1. hexagonal Nb5Si3, Sb_Nb center (8-fold site), 1 in 20: rev-vdW-DF2 density of states N(E) averaged over approximately EF ± 0.4 eV 0.712 states/eV per atom
2. NiAs-type TiS, P_S center, 1 in 18: LDA density of states N(E) averaged over approximately EF ± 0.4 eV 0.656 states/eV per atom
3. CaPd3V4O12 (space group Im-3), Ga substituting for V, 1 in 8: SCAN+rVV10 density of states N(E) averaged over approximately EF ± 0.4 eV 0.407 states/eV per atom, spin polarization near the Fermi level 65.46 %, total spin moment per cell 6 μB, maximum site-projected spin moment 1.027 μB
4. InNi2Mg (space group P4/mmm, tetragonal), Cu_Mg center, 1 in 8: optB88-vdW density of states N(E) averaged over approximately EF ± 0.4 eV 0.535 states/eV per atom
5. MoTi2 (space group I4/mmm, tetragonal), Zr_Ti center, 1 in 18: r2SCAN+SOC density of states N(E) averaged over approximately EF ± 0.4 eV 1.347 states/eV per atom
6. CrB-type NiB: r2SCAN density of states N(E) averaged over approximately EF ± 0.4 eV 0.289 states/eV per atom
7. PtS (space group Fm-3m, cubic): GFN1-xTB (tight binding) density of states N(E) averaged over approximately EF ± 0.4 eV 0.642 states/eV per atom, C11 248.8 GPa, C12 120.3 GPa, C44 -7.70 GPa
8. Sn2Mo2S7Te (space group Cm), Nb substituting for Mo, 1 in 6: r2SCAN+D3(BJ) density of states N(E) averaged over approximately EF ± 0.4 eV 0.368 states/eV per atom